First-principles data

Fe₂NiPdPt₂ (Cm), under uniaxial strain of +2.4% in the [100] direction by PET-OMat-S (machine-learned potential) => energy relative to the unstrained cell 5.248 meV/atom, uniaxial stress, positive in tension 5.249 GPa
InAlO3 (R32) by DFT-PBE => volume 10.9 Å³ per atom
GeO₈Si₃ (Fmm2) by DFT-r2SCAN => lattice constant a 5.317 Å, lattice constant b 12.73 Å, lattice constant c 12.99 Å, density 2.152 g/cm³, mean distance to the nearest neighbour 1.613 Å, shortest distance from Si to its first shell of neighbours 1.595 Å
Li3AlAs2Mo2O14 (P-1), -2.4% uniaxial strain along [001] by DFT-PBE => energy relative to the unstrained cell 2.566 meV/atom, uniaxial stress, positive in tension -2.718 GPa